Calculated properties

* VIrPt₂ [Ama2]: r²SCAN computed electronic band gap 0.00 eV